Calculations on an O atom (neighbours Ga at 1.85 Å (which has 4 O), Zn at 2.00 Å (4 O), In at 2.06 Å (4 O); 2.88 Å from the defect) at interstitial H (charge -1; as H on metal; nearest metals Zn at 1.7 Å, In at 1.9 Å, Ga at 3.1 Å, Ga at 3.4 Å and Zn at 3.4 Å) in InGaZnO₄ (amorphous, low density, 5.53 g/cm³) with LAK on r2SCAN geometries (remark: such values missed their lab check; a learned potential made the glass; usually not the lowest form at this charge) yield a NQCC C_Q for ¹⁷O of 4.31 MHz and an EFG asymmetry parameter η of 0.41.